First-principles data

niobium monophosphide (NbP) (space group I4₁md) by DFT-LDA → volume 15.3 Å³/atom